Simulation summary

MgCdZn4O6 in R3
functional: TPSS
remark: doubtful: it includes the strain energy of another functional's geometry
MgZn2O3–CdZn2O3 mixing energy (R3 endmembers as reference): -2.079 meV per atom